With r2SCAN, we obtain for GaAs grown in a hydrogen ambient (10^−1 bar, 720 °C, anion share 0.9) with Mg at a doping level of 10^18.3 cm⁻³ and given a post-growth anneal at 550 °C a log10 of the hole concentration in cm⁻³ of 18.30, an acceptor ionization energy of 0.0208 eV, a log₁₀ of the concentration of compensating charges in cm⁻³ of 14.89 and a chemical potential excess over saturation of -0.480 eV.